Calculated properties

* (11$\bar{2}$0) ZnSiSb$_2$ surface (P3m1), thickness t = 6.5 Å: DFT (LDA) surface energy 0.5 J/m2
* MoO3 (P4/nmm): DFT (LDA) (remark: doubtful: it includes the strain energy of another functional's geometry) energy of formation -2.2 eV/atom; vs observed: MoO3 (molybdite, Pnma): formation enthalpy = -745.2 kJ/mol (298 K)
* vanadium manganese boride VMnB$_2$ (Amm2), (010) facet, thickness t = 4.5 Å: DFT-PBEsol (remark: doubtful) net moment 0.4 μB/atom
* indium aluminum oxide InAlO$_3$ (C2/m): PBE+D3(BJ) mean electron mass 0.28 m_e
* Zn$_6$S$_3$SeTe$_2$ (Pmm2), neutral interstitial Li, 24-atom supercell, elemental reference states: DFT-PBEsol defect formation energy 0.5 eV
* intermetallic Al$_2$Cu (Cmcm), Hg replacing Al (next to 8 Al and 4 Cu), site fraction 1/24: DFT-PBEsol lattice constant a 3.795 Å, lattice constant b 11.69 Å, lattice constant c 3.890 Å, mean distance from the doped site to its 12 nearest neighbours 2.799 Å, change in volume per atom 1.062 %
* FeYAsS (P4/nmm): DFT-PBEsol net moment 0.5 μB/atom
* (001) rock-salt LuBi surface, thickness t = 9.3 Å: DFT-PBEsol (remark: doubtful: it includes the strain energy of another functional's geometry) surface energy 0.6 J/m2
* FeNiB2, (010) film, about 7 Å thick (on the ordered crystal's own axes), with Co for the outermost Fe: DFT-r2SCAN net moment 0.3 μB/atom
* intermetallic Pt$_2$AgCu$_3$ (Amm2): DFT-r2SCAN calculated band gap 0.0 eV
* InGaSeTe (P3m1), freestanding sheet, 1L nanosheet: DFT (LDA) (remark: doubtful) ionization energy 5.1 eV
* indium gallium scandium antimonide InGaScSb$_3$ (I4mm), Zr replacing In, site fraction 1/5: DFT-r2SCAN lattice constant a 4.058 Å, lattice constant c 20.07 Å, mean distance from the doped site to its 5 nearest neighbours 2.864 Å, change in volume per atom 1.572 %